With DFT-r2SCAN, we obtain for Sc2Ti2O7 [C2/m, #12] ((010) biaxial strain, ε = -0.75%) a computed energy gap of 4.13 eV.

With PBE+D3(BJ), we obtain for Ta3VS8 [P3m1, #156] a density of 6.568 g/cm^3, a nearest-neighbor distance averaged over all atoms of 2.438 Å, an a of 3.270 Å, a cell length c of 23.21 Å and a mean bond length between the S site and its 3 nearest neighbours of 2.438 Å.

Calculations on LaSH [P4/nmm, #129] with DFT-PBE yield a bulk modulus B of 73 GPa.

Calculations on ordered InP0.5As0.5 [P-4m2, #115] ((100) biaxial strain, ε = -2%) with PET-OMat-S (machine-learned potential) (remark: without LO-TO splitting) yield a highest-frequency Γ mode without LO–TO splitting of 294 cm^-1.